Simulation summary

r²SCAN predicts that ordered Ga0.375Al0.625P0.125As0.875 [Pm, monoclinic] (same cell size and shape as In3Al5PAs7) has a lowest photon energy hν with α ≥ 10 μm⁻¹ of 2.332 eV, a reflectivity at 589 nm of 33.44 %, a RI at 589 nm of 3.723, an extinction coefficient κ (λ = 589 nm) of 0.258, a RI at 193 nm of 1.275 and an extinction coefficient κ (λ = 193 nm) of 2.549.
optPBE-vdW predicts that Pb2FeH6 [Fm-3m] has a lowest photon energy hν with α ≥ 10 μm⁻¹ of 2.358 eV, a reflectivity at 589 nm of 32.70 %, a RI at 589 nm of 3.650, an extinction coefficient κ (λ = 589 nm) of 0.273, a RI at 193 nm of 1.143 and an extinction coefficient κ (λ = 193 nm) of 2.612.
mBJ predicts that Ti4Co3IrP4 [P-43m, cubic] has a lowest photon energy hν with α ≥ 10 μm⁻¹ of 2.075 eV, a reflectivity at 589 nm of 52.20 %, a RI at 589 nm of 6.154, an extinction coefficient κ (λ = 589 nm) of 0.564, a RI at 193 nm of 2.100 and an extinction coefficient κ (λ = 193 nm) of 2.064.
r²SCAN+D3(BJ) gives MgAl2O4 spinel (uniaxially strained by +1.5% along [111]) (remark: doubtful: the k-mesh, or the interpolation on it, may be too coarse) a lowest photon energy hν with α ≥ 10 μm⁻¹ of 6.719 eV.
r²SCAN gives Na2BeGeP2 [P3m1, trigonal] (same cell size and shape as Na2BeGeAs2) a lowest photon energy hν with α ≥ 10 μm⁻¹ of 2.075 eV, a reflectivity at 589 nm of 32.72 %, a RI at 589 nm of 3.601, an extinction coefficient κ (λ = 589 nm) of 0.489, a RI at 193 nm of 1.633 and an extinction coefficient κ (λ = 193 nm) of 2.283.
r²SCAN predicts that ScCuO3 [Pbcm, orthorhombic] (same cell size and shape as YCuO3) has a lowest photon energy hν with α ≥ 10 μm⁻¹ of 1.588 eV, a reflectivity at 589 nm of 37.71 %, a RI at 589 nm of 2.928, an extinction coefficient κ (λ = 589 nm) of 1.837, a RI at 193 nm of 2.167 and an extinction coefficient κ (λ = 193 nm) of 1.545.
HSE06 gives ZnHgV2O7 [C2/m, monoclinic] (C2-ordered, unlike-pair fraction 67%) a lowest photon energy hν with α ≥ 10 μm⁻¹ of 3.798 eV, a reflectivity at 589 nm of 15.27 %, a RI at 589 nm of 2.283, an extinction coefficient κ (λ = 589 nm) of 0.000, a RI at 193 nm of 2.267 and an extinction coefficient κ (λ = 193 nm) of 1.107.
HSE06 gives NaBrF2 [R-3m, rhombohedral] ((0001) biaxial strain, ε∥ = -3.6%, ε⊥ = 0) a lowest photon energy hν with α ≥ 10 μm⁻¹ of 6.725 eV, a reflectivity at 589 nm of 5.063 %, a RI at 589 nm of 1.581, an extinction coefficient κ (λ = 589 nm) of 0.000, a RI at 193 nm of 1.994 and an extinction coefficient κ (λ = 193 nm) of 0.027.
DD-r²SCANH gives Zn3CrO6 [R3, rhombohedral] a lowest photon energy hν with α ≥ 10 μm⁻¹ of 1.765 eV, a reflectivity at 589 nm of 30.79 %, a RI at 589 nm of 3.159, an extinction coefficient κ (λ = 589 nm) of 0.980, a RI at 193 nm of 1.375 and an extinction coefficient κ (λ = 193 nm) of 1.509.
HSE06 gives SrAl2P2 [P63/mmc] a lowest photon energy hν with α ≥ 10 μm⁻¹ of 2.336 eV, a reflectivity at 589 nm of 32.67 %, a RI at 589 nm of 3.663, an extinction coefficient κ (λ = 589 nm) of 0.132, a RI at 193 nm of 1.636 and an extinction coefficient κ (λ = 193 nm) of 2.581.
M06-SX predicts that Pb2ScNbO6 [C2/m] has a lowest photon energy hν with α ≥ 10 μm⁻¹ of 4.466 eV, a reflectivity at 589 nm of 18.30 %, a RI at 589 nm of 2.495, an extinction coefficient κ (λ = 589 nm) of 0.000, a RI at 193 nm of 2.527 and an extinction coefficient κ (λ = 193 nm) of 1.596.
r²SCAN gives Ga5N3As2 [C2, monoclinic] a lowest photon energy hν with α ≥ 10 μm⁻¹ of 2.511 eV, a reflectivity at 589 nm of 28.43 %, a RI at 589 nm of 3.266, an extinction coefficient κ (λ = 589 nm) of 0.236, a RI at 193 nm of 2.330 and an extinction coefficient κ (λ = 193 nm) of 2.268.
SOGGA gives Na2TeF6 [P-31m, trigonal] (P-31m-ordered, unlike-pair fraction 33%) a lowest photon energy hν with α ≥ 10 μm⁻¹ of 2.273 eV, a reflectivity at 589 nm of 21.31 %, a RI at 589 nm of 2.713, an extinction coefficient κ (λ = 589 nm) of 0.060, a RI at 193 nm of 1.443 and an extinction coefficient κ (λ = 193 nm) of 1.286.
PBEsol gives RbNiO6I [P312, trigonal] (at a pressure of 3 GPa) a lowest photon energy hν with α ≥ 10 μm⁻¹ of 1.592 eV, a reflectivity at 589 nm of 21.27 %, a RI at 589 nm of 2.458, an extinction coefficient κ (λ = 589 nm) of 0.729, a RI at 193 nm of 1.177 and an extinction coefficient κ (λ = 193 nm) of 0.209.
evGW0@PBEsol gives Au2CdSiSe4 [Pmn2_1, orthorhombic] a lowest photon energy hν with α ≥ 10 μm⁻¹ of 2.830 eV, a reflectivity at 589 nm of 26.99 %, a RI at 589 nm of 3.157, an extinction coefficient κ (λ = 589 nm) of 0.125, a RI at 193 nm of 1.985 and an extinction coefficient κ (λ = 193 nm) of 1.752.
r²SCAN-L predicts that In2AlPAs2 [Pm, monoclinic] has a lowest photon energy hν with α ≥ 10 μm⁻¹ of 2.158 eV, a reflectivity at 589 nm of 35.47 %, a RI at 589 nm of 3.900, an extinction coefficient κ (λ = 589 nm) of 0.406, a RI at 193 nm of 1.119 and an extinction coefficient κ (λ = 193 nm) of 2.486.
rev-vdW-DF2 predicts that SrPbZn2O2S2 [P3m1, trigonal] (uniaxial ε_[11-20] = +2.4%, ε⊥ = 0) has a lowest photon energy hν with α ≥ 10 μm⁻¹ of 2.950 eV, a reflectivity at 589 nm of 23.90 %, a RI at 589 nm of 2.913, an extinction coefficient κ (λ = 589 nm) of 0.012, a RI at 193 nm of 2.060 and an extinction coefficient κ (λ = 193 nm) of 1.731.
OFR2 gives Ba2MgSeO6 [Fm-3m, cubic] a lowest photon energy hν with α ≥ 10 μm⁻¹ of 5.623 eV, a reflectivity at 589 nm of 14.54 %, a RI at 589 nm of 2.208, an extinction coefficient κ (λ = 589 nm) of 0.209, a RI at 193 nm of 2.432 and an extinction coefficient κ (λ = 193 nm) of 0.426.
r²SCAN gives PbTe [P6_3/mmc, hexagonal] (uniaxially strained by +1% along [0001]) a lowest photon energy hν with α ≥ 10 μm⁻¹ of 1.766 eV, a reflectivity at 589 nm of 58.98 %, a RI at 589 nm of 6.227, an extinction coefficient κ (λ = 589 nm) of 2.915, a RI at 193 nm of 0.590 and an extinction coefficient κ (λ = 193 nm) of 1.978. In experiments on unstrained PbTe (rock salt, Fm-3m), the refractive index is 5.7 (300 K).
evGW@r²SCAN predicts that GaB4N3P2 [R3m] has a lowest photon energy hν with α ≥ 10 μm⁻¹ of 5.253 eV, a reflectivity at 589 nm of 18.64 %, a RI at 589 nm of 2.519, an extinction coefficient κ (λ = 589 nm) of 0.000, a RI at 193 nm of 3.468 and an extinction coefficient κ (λ = 193 nm) of 0.797.
HSE06 predicts that ZnAl2S2TeSe [P1, triclinic] has a lowest photon energy hν with α ≥ 10 μm⁻¹ of 4.010 eV, a reflectivity at 589 nm of 17.60 %, a RI at 589 nm of 2.445, an extinction coefficient κ (λ = 589 nm) of 0.000, a RI at 193 nm of 2.756 and an extinction coefficient κ (λ = 193 nm) of 1.748.
rVV10 predicts that Rn [Fm-3m, cubic] has a lowest photon energy hν with α ≥ 10 μm⁻¹ of 5.259 eV, a reflectivity at 589 nm of 8.659 %, a RI at 589 nm of 1.834, an extinction coefficient κ (λ = 589 nm) of 0.000, a RI at 193 nm of 2.679 and an extinction coefficient κ (λ = 193 nm) of 0.554.
r²SCAN+D3(BJ) predicts that CS2 [Cmce, orthorhombic] (ε_biax = -1.6% in the (001) plane) has a lowest photon energy hν with α ≥ 10 μm⁻¹ of 3.400 eV, a reflectivity at 589 nm of 17.01 %, a RI at 589 nm of 2.404, an extinction coefficient κ (λ = 589 nm) of 0.000, a RI at 193 nm of 1.230 and an extinction coefficient κ (λ = 193 nm) of 0.051.
MS1 gives CN2OSe2 [P2_12_12_1, orthorhombic] a lowest photon energy hν with α ≥ 10 μm⁻¹ of 1.875 eV, a reflectivity at 589 nm of 31.47 %, a RI at 589 nm of 3.005, an extinction coefficient κ (λ = 589 nm) of 1.224, a RI at 193 nm of 1.527 and an extinction coefficient κ (λ = 193 nm) of 0.853.